According to r²SCAN, Ba3HfGeO7 (I4mm) has an average volume per atom of 14.8 Å³ per atom.

According to r²SCAN, Al7 N3 P2 Sb2 (Cm) has an average volume per atom of 17.0 Å³ per atom.

According to r²SCAN, Cu2 In1 Na1 Se4 Ti1 (P-42m) has an electron effective mass of 0.69 m0.

According to TM, Mg6 S1 Se6 Sn1 (R3m) has a hole conductivity effective mass (directional harmonic mean) of 0.907 m0.

According to PBEsol+SOC, Co2 Mo3 Ni1 (P-6m2) has a net magnetic moment μ of 0.16 μB/atom.

At the r²SCAN+rVV10 level, HfRuFeGe (F-43m) shows a median energy of optical excitations of 2.543 eV.

According to mTASK, Mo1 O4 Pt1 (P2/c) has a calculated band-gap energy of 0.00 eV.

According to r²SCAN-L, Ga2 S1 Se2 (R3m) (remark: doubtful: it includes the strain energy of another functional's geometry) has a formation enthalpy of -0.52 eV/atom.